Simulation summary

[HSE06-D3(BJ)//r2SCAN+rVV10] HfF4(100), ligand transfer F* + BBr3 → Br* + BFBr2, which hands Br to a top Hf atom (originally bonded to 6 F), 1.52 nm² cell (remark: r2SCAN+rVV10 missed its lab check on barriers; a lower path may exist): activation energy from the adsorbed state = 0.31 eV, ETS relative to the separated reactants = -0.31 eV, barrier for the reverse step, starting from the adsorbed products = 0.32 eV, highest overall barrier between any state and a later state, with the desorption step counted = 0.31 eV
[rev-vdW-DF2//r2SCAN+rVV10] amorphous SiO2 with 4.1 OH/nm², Mo(CO)6 adsorbed on a full inhibitor layer of 2,2,6,6-tetramethyl-3,5-heptanedione (enol) (bound by Hthd + OH* → C11H19O2* + H2O; 1.4 per nm²), lateral cell area: 1.45 nm² (remark: not checked against measurements; one patch of a glass that a learned potential made; the reference layer relaxed to a lower form; the slab has a lower form): molecular adsorption energy, E(surface + molecule) − E(surface) − E(molecule) = -0.44 eV
[RPBE on rescaled r2SCAN geometries] Mo in Im-3m, free-standing (100) slab, 1.1 nm thick,, slab of 7 atomic layers, ordered N adlayer (10.1 atoms/nm²) on the top surface, 300 K, transport along [001] (remark: not checked against measurements): ballistic electrical conductance per unit width with a rigid -0.2 eV shift of the Fermi level = 11.0 G₀/nm, ballistic electrical conductance per unit width with a rigid -0.1 eV shift of the Fermi level = 10.7 G₀/nm, ballistic electrical conductance per unit width with a rigid +0.1 eV shift of the Fermi level = 12.5 G₀/nm, ballistic electrical conductance per unit width with a rigid +0.2 eV shift of the Fermi level = 12.2 G₀/nm
[r2SCAN ΔSCF on r2SCAN+rVV10 geometries] bare, unpassivated (0001) surface of the α polymorph of Al2O3, N atom (bonded to N and C) of intact adsorbed benzotriazole, θ = 0.73 nm⁻² (remark: not checked against measurements): initial-state part of the N 1s shift (relative to N bonded to N and C in gaseous benzotriazole) = 0.82 eV
[rev-vdW-DF2] HfF4 adsorbed on bare θ-TaN(0001), ending in Ta, coverage 1.12 per nm², intact (remark: the surface is metastable, as it has a lower form; at best metastable, as a reacted form is lower in r2SCAN+rVV10): length of the shortest adsorbate-to-surface Hf-Ta bond = 2.78 Å
[binary-encounter-Bethe (BEB) theory on Hartree-Fock orbitals with an ωB97M-V threshold] gaseous InCl2(AsH3), name: (arsine)dichloroindium (remark: not checked against measurements): maximum total electron-impact ionization cross section = 15.1 Å², energy of the electron-impact ionisation cross-section maximum = 67 eV
[r2SCAN-D4//ωB97X-D3(BJ)] the gas-phase ion-pair formation e⁻ + AlH2(SH) → AlH(SH)⁺ + H⁻ + e⁻ (remark: not checked against measurements): 0 K thermochemical threshold energy = 9.99 eV
[a collision-limit estimate on ωB97M(2)//PBE0-D3(BJ)] gas-phase reaction PbH3 → PbH2 + H (remark: not checked against measurements): upper bound on log10(k∞/s⁻¹) at 200 °C = 1.1, upper bound on log10(k∞/s⁻¹) at 300 °C = 3.7, upper bound on log10(k∞/s⁻¹) at 400 °C = 5.6
[rev-vdW-DF2] AlH3Br_ads → AlH2Br_ads + H_ads on aluminum-terminated Al3Ta(110) (remark: this method missed its lab check): reaction barrier measured from the adsorbed reactant = 0.23 eV
[r2SCAN] rock salt AlN with Zn on 2.08% of the cation sites and O on 2.08% of the anion sites, stress-free, one quasi-random Al47ZnN47O cell (remark: the same calculation in r2SCAN+rVV10 missed its lab check): E − Ewz = 351.5 meV per formula unit
[r2SCAN] C in Fd-3m, sodium interstitial at a coherent twin boundary (CTB) lying on (111), charge state +1: Q_Bader(Na), lowest-energy fault site = 0.75 e, nearest-neighbour distance of Na at the lowest-energy site in the fault = 1.799 Å, Bader charge on Na in the bulk-like region far from the fault = 0.74 e, shortest bond length of Na in the bulk-like region away from the fault = 1.731 Å
[a collision-limit estimate on PBE0-D3(BJ)] the gas-phase reaction BMe2(SiH3) → BMe(SiH3) + Me (remark: not checked against measurements): upper bound on log10(k∞/s⁻¹) at 200 °C = -27.0, upper bound on log10(k∞/s⁻¹) at 300 °C = -19.1, upper bound on log10(k∞/s⁻¹) at 400 °C = -13.6
[LAK on r2SCAN geometries] amorphous InGaZnO4, In atom (bonded to 5 O; 3.89 Å from the defect) at interstitial H (charge -1; as a hydroxyl; nearest metals Ga at 2.4 Å, Zn at 2.6 Å, In at 2.8 Å, Ga at 3.1 Å and Zn at 3.3 Å) (remark: such values missed their lab check, which had only other elements; a learned potential made the glass; metals trap two of the electrons, and in HSE06 such forms are almost never as stable as charge +1; includes a lasting rearrangement of the glass): ¹¹⁵In quadrupole coupling C_Q (eQV_zz/h) = -216 MHz
[r2SCAN] 4H-SiC in P63mc, F_C–B_C pair, 4H polytype, charge +2, Cs symmetry, atom: the defect's F, with 1 Si as neighbours: single-atom spring constant k_max along the stiffest direction with all other atoms clamped = 6.73 eV/Å², on-site force constant along the intermediate principal axis (all other atoms fixed) = 3.33 eV/Å², smallest eigenvalue of the on-site force-constant matrix with all other atoms held fixed = 3.15 eV/Å²
[HSE06-D3//r2SCAN+rVV10] SiHCl3 adsorbed on bare bixbyite Y2O3(111), coverage 0.52 per nm², reacted: split into SiHCl2 (on O) and Cl (on Y), 1 Si-Cl bond opened (remark: not checked against measurements; other products may be lower): adsorption energy of the reacted state relative to the gas-phase molecule (negative if exothermic) = -4.22 eV
[r2SCAN] oxygen vacancy in amorphous indium–gallium–zinc oxide (In:Ga:Zn atomic ratio 3:1:2) (remark: a learned potential made the glass; not checked against measurements): site-to-site spread (SD) of the lowest single-jump vacancy barrier, q = +2 = 0.24 eV
[rev-vdW-DF2] Co(CH3N(CH2)CH2CH2N(CH3)CH3) adsorbed on Si-terminated CoSi2(111) (remark: this method missed its lab check): energy of formation from Co(s), CH4(g), NH3(g) and H2(g) = 4.18 eV
[r2SCAN+rVV10] Ni cluster of 5 atoms on the Si(111) surface, each top Si site bearing a single CH3 (remark: this method missed its lab check; reactions weren't searched for, so a lower one may exist): ΔE (surface-bond-breaking vs lowest-energy intact configuration) = 0.00 eV
[scalar-relativistic r2SCAN] single gas-phase pair of neutral Rb and Ba atoms, lowest-energy electronic state found: splitting between the two lowest-energy electron configurations found (R = 2 Å) = 0.06 eV, splitting between the two lowest-energy electron configurations found (R = 2.2 Å) = 0.18 eV, splitting between the two lowest-energy electron configurations found (R = 2.4 Å) = 0.39 eV, splitting between the two lowest-energy electron configurations found (R = 2.6 Å) = 0.30 eV, splitting between the two lowest-energy electron configurations found (R = 2.8 Å) = 0.22 eV, splitting between the two lowest-energy electron configurations found (R = 3 Å) = 0.22 eV
[RPBE + defect scattering theory] Al3Sc in Pm-3m, Fe on Al's site (remark: not checked against measurements; the functionals differ widely): specific residual resistivity (dilute limit) = 13.0 μΩ cm per at.%
[transition-state theory on CCSD(T)//PBE0-D3(BJ)] the gas-phase reaction ZnMe(OiPr) → ZnMe(OH) + propene (remark: not checked against measurements): log10 of the high-pressure-limit rate constant in s⁻¹ at 200 °C = -14.8, log10 of the high-pressure-limit rate constant in s⁻¹ at 300 °C = -9.7, log10 of the high-pressure-limit rate constant in s⁻¹ at 400 °C = -6.1
[transition-state theory on r2SCAN+rVV10 with RPBE's prefactor] single Mo adatom on fcc Co(100) (remark: this method missed its lab check on barriers): per-path rate constant for hopping in the lowest-barrier direction at 25 °C = 3.4e+06 s⁻¹, per-path rate constant for hopping in the lowest-barrier direction at 100 °C = 5e+07 s⁻¹, per-path rate constant for hopping in the lowest-barrier direction at 250 °C = 1.1e+09 s⁻¹, per-path rate constant for hopping in the lowest-barrier direction at 400 °C = 5.7e+09 s⁻¹
[r2SCAN ΔSCF on r2SCAN+rVV10 geometries] bare RuAl(110), surface Ru atom (bonded to 6 Al and 4 Ru, and to Cl of the adsorbate; level with the adsorbate-free surface's top heavy atom) beside intact adsorbed WOCl4, coverage 1.00 per nm² (remark: its lab check passed, but had no case like this; at best metastable, as a reacted form is lower): ΔEB(Ru 3d5/2) relative to the substrate line = -0.11 eV, initial-state term of ΔEB(Ru 3d5/2) relative to the substrate line = -0.02 eV, final-state (screening) contribution to the Ru 3d5/2 binding energy shift from the substrate line = -0.09 eV
[ωB97M-V//ωB97X-D3(BJ)] formation of H⁺ and CoF2 by cleavage of the rearranged molecular ion CoHF2⁺ in the gas phase (remark: not checked against measurements): D(0 K) = 6.71 eV